First-principles data

With DFT (PBEsol), we obtain for ordered W₀.₅Mo₂.₅Nb in I4/mmm an elastic constant C33 of 463.9 GPa, an elastic constant C44 of 93.52 GPa, a Poisson's ratio (Hill average) of 0.309, a longitudinal speed of sound in a polycrystal of 6.089 km/s, a transverse speed of sound in a polycrystal of 3.199 km/s and an elastic Debye temperature of 424.0 K.

In the lab, B (phase not stated) shows a Poisson's ratio of 0.21 (fiber), a longitudinal speed of sound of 14.2 km/s (ceramic, ultrasonic velocity), a transverse speed of sound of 9 km/s and a Debye temperature of 1250 K (mean value). With DFT (r2SCAN), we obtain for alpha-elemental boron in R3̄m an elastic constant C33 of 629.5 GPa, an elastic constant C44 of 221.4 GPa, a Poisson's ratio (Hill average) of 0.132, a longitudinal speed of sound in a polycrystal of 14.11 km/s, a transverse speed of sound in a polycrystal of 9.189 km/s and an elastic Debye temperature of 1551 K.

Calculations on BaRhCoP₂ in I4̄m2 with DFT (PBEsol) yield an elastic constant C33 of 130.0 GPa, an elastic constant C44 of 48.82 GPa, a Poisson's ratio (Hill average) of 0.263, a longitudinal speed of sound in a polycrystal of 5.022 km/s, a transverse speed of sound in a polycrystal of 2.848 km/s and an elastic Debye temperature of 358.7 K.

Calculations on CaCu₂Sn in R3̄m with hybrid DFT (HSE06) yield an elastic constant C33 of 53.61 GPa, an elastic constant C44 of 18.65 GPa, a Poisson's ratio (Hill average) of 0.259, a longitudinal speed of sound in a polycrystal of 3.973 km/s, a transverse speed of sound in a polycrystal of 2.265 km/s and an elastic Debye temperature of 271.0 K.

Calculations on ordered Cd₀.₂₅Zn₀.₇₅O in R3̄m with DFT (PBEsol) yield an elastic constant C33 of 281.8 GPa, an elastic constant C44 of 58.32 GPa, a Poisson's ratio (Hill average) of 0.347, a longitudinal speed of sound in a polycrystal of 5.897 km/s, a transverse speed of sound in a polycrystal of 2.855 km/s and an elastic Debye temperature of 436.6 K.

With DFT (PBEsol), we obtain for Ba₂AuO₂Br in R3̄m an elastic constant C33 of 65.38 GPa, an elastic constant C44 of 11.99 GPa, a Poisson's ratio (Hill average) of 0.362, a longitudinal speed of sound in a polycrystal of 3.224 km/s, a transverse speed of sound in a polycrystal of 1.501 km/s and an elastic Debye temperature of 169.4 K.

With DFT (r2SCAN), we obtain for Ti2N2O in I4/mmm an elastic constant C33 of 262.3 GPa, an elastic constant C44 of 29.14 GPa, a Poisson's ratio (Hill average) of 0.382, a longitudinal speed of sound in a polycrystal of 8.617 km/s, a transverse speed of sound in a polycrystal of 3.767 km/s and an elastic Debye temperature of 523.5 K.

Calculations on TiNbGeC in P-6m2 with DFT (PBEsol) yield an elastic constant C33 of 295.1 GPa, an elastic constant C44 of 139.9 GPa, a Poisson's ratio (Hill average) of 0.295, a longitudinal speed of sound in a polycrystal of 6.649 km/s, a transverse speed of sound in a polycrystal of 3.585 km/s and an elastic Debye temperature of 500.4 K.

Calculations on HgSiF6 in R-3 with DFT (PBEsol) yield an elastic constant C33 of 58.19 GPa, an elastic constant C44 of 22.05 GPa, a Poisson's ratio (Hill average) of 0.268, a longitudinal speed of sound in a polycrystal of 2.796 km/s, a transverse speed of sound in a polycrystal of 1.574 km/s and an elastic Debye temperature of 222.8 K.

Calculations on TaZn₆Al in P4/mmm with DFT (PBEsol) yield an elastic constant C33 of 156.0 GPa, an elastic constant C44 of 64.76 GPa, a Poisson's ratio (Hill average) of 0.279, a longitudinal speed of sound in a polycrystal of 4.707 km/s, a transverse speed of sound in a polycrystal of 2.606 km/s and an elastic Debye temperature of 354.3 K.

With hybrid DFT (HSE06), we obtain for Y₃AsBi₂ in P3̄m1 an elastic constant C33 of 106.8 GPa, an elastic constant C44 of 54.13 GPa, a Poisson's ratio (Hill average) of 0.240, a longitudinal speed of sound in a polycrystal of 4.052 km/s, a transverse speed of sound in a polycrystal of 2.371 km/s and an elastic Debye temperature of 255.1 K.

With HSE03, we obtain for SrRu₂Si₂ in I4/mmm an elastic constant C33 of 75.96 GPa, an elastic constant C44 of 58.46 GPa, a Poisson's ratio (Hill average) of 0.156, a longitudinal speed of sound in a polycrystal of 5.219 km/s, a transverse speed of sound in a polycrystal of 3.333 km/s and an elastic Debye temperature of 413.9 K.

Calculations on Ba₂WO₄ in I4/mmm with DFT (r2SCAN) yield an elastic constant C33 of 196.7 GPa, an elastic constant C44 of 41.93 GPa, a Poisson's ratio (Hill average) of 0.304, a longitudinal speed of sound in a polycrystal of 5.217 km/s, a transverse speed of sound in a polycrystal of 2.770 km/s and an elastic Debye temperature of 369.5 K.

Calculations on RhScAl₂S₆ in R3̄ with vdW-DF2 yield an elastic constant C33 of 104.9 GPa, an elastic constant C44 of 38.65 GPa, a highest zone-centre vibration of the computed cell of 348.3 cm⁻¹, an energy of mixing from RhAl3S6 and RhSc3S6 in the R-3 structure of 23.04 meV/atom, a Poisson's ratio (Hill average) of 0.255 and a longitudinal speed of sound in a polycrystal of 6.117 km/s.

With vdW-DF2, we obtain for RhSc₃S₆ in R3̄ an elastic constant C33 of 101.2 GPa, an elastic constant C44 of 43.79 GPa, a highest zone-centre vibration of the computed cell of 327.5 cm⁻¹, a Poisson's ratio (Hill average) of 0.240, a longitudinal speed of sound in a polycrystal of 5.917 km/s and a transverse speed of sound in a polycrystal of 3.461 km/s.

Calculations on TiCo₃Zn₂ in P4/mmm with hybrid DFT (HSE06) yield an elastic constant C33 of 270.6 GPa, an elastic constant C44 of 119.0 GPa, a Poisson's ratio (Hill average) of 0.259, a longitudinal speed of sound in a polycrystal of 6.207 km/s, a transverse speed of sound in a polycrystal of 3.538 km/s and an elastic Debye temperature of 513.2 K.

With DFT (PBEsol), we obtain for PtCuAl2 in P-6m2 an elastic constant C33 of 282.6 GPa, an elastic constant C44 of 62.22 GPa, a Drude plasma energy (mean over directions) of 6.313 eV, a Drude plasma energy (in the basal plane) of 5.506 eV, a Drude plasma energy (along c) of 7.677 eV and a resistivity times mean free path, ρλ (mean over directions) of 11.09 10⁻¹⁶ Ω m².

Calculations on Mg4ZrAg in P4/mmm with DFT (PBEsol) yield an elastic constant C33 of 65.30 GPa, an elastic constant C44 of 59.17 GPa, a Poisson's ratio (Hill average) of 0.246, a longitudinal speed of sound in a polycrystal of 5.034 km/s, a transverse speed of sound in a polycrystal of 2.921 km/s and an elastic Debye temperature of 353.4 K.

With GFN1-xTB (tight binding), we obtain for WSi₅C₆ in P3m1 an elastic constant C33 of 416.2 GPa, an elastic constant C44 of 92.85 GPa, a Poisson's ratio (Hill average) of 0.264, a longitudinal speed of sound in a polycrystal of 8.527 km/s, a transverse speed of sound in a polycrystal of 4.832 km/s and an elastic Debye temperature of 705.1 K.

Calculations on SrCuSn in P4/nmm with hybrid DFT (HSE06) yield an elastic constant C33 of 65.67 GPa, an elastic constant C44 of 21.75 GPa, a Poisson's ratio (Hill average) of 0.234, a longitudinal speed of sound in a polycrystal of 3.743 km/s, a transverse speed of sound in a polycrystal of 2.204 km/s and an elastic Debye temperature of 244.4 K.

With DFT (PBEsol), we obtain for HfTi₂SnC₄ in P3m1 an elastic constant C33 of 166.5 GPa, an elastic constant C44 of 58.42 GPa, a Poisson's ratio (Hill average) of 0.351, a longitudinal speed of sound in a polycrystal of 5.830 km/s, a transverse speed of sound in a polycrystal of 2.796 km/s and an elastic Debye temperature of 388.0 K.

Calculations on Ba₄SbSe₂Br in I4/mmm with DFT (PBEsol) yield an elastic constant C33 of 73.97 GPa, an elastic constant C44 of 11.92 GPa, a Poisson's ratio (Hill average) of 0.260, a longitudinal speed of sound in a polycrystal of 3.400 km/s, a transverse speed of sound in a polycrystal of 1.937 km/s and an elastic Debye temperature of 191.7 K.

Calculations on ScZn2SbS6 in R3 with DFT (PBEsol) yield an elastic constant C33 of 119.5 GPa, an elastic constant C44 of 23.48 GPa, a highest zone-centre vibration of the computed cell of 332.4 cm⁻¹, a Poisson's ratio (Hill average) of 0.359, a longitudinal speed of sound in a polycrystal of 5.316 km/s and a transverse speed of sound in a polycrystal of 2.492 km/s.

With DFT (PBEsol), we obtain for Ta2Cu2Si2AsP in P4mm an elastic constant C33 of 212.8 GPa, an elastic constant C44 of 35.40 GPa, a Poisson's ratio (Hill average) of 0.338, a longitudinal speed of sound in a polycrystal of 5.136 km/s, a transverse speed of sound in a polycrystal of 2.538 km/s and an elastic Debye temperature of 350.1 K.